Simulation summary

- Pb2SnHgTe4 (I4/mmm): PBEsol calculated density 8.256 g/cm3, average nearest-neighbour interatomic distance 3.105 Å, a-axis length 6.310 Å, unit-cell edge length c 25.14 Å
- AgCuAl2 (P-3m1): PBEsol calculated density 5.635 g/cm3, average nearest-neighbour interatomic distance 2.513 Å, a-axis length 3.805 Å, unit-cell edge length c 5.296 Å, mean Ag-site bond distance (CN = 8) 2.668 Å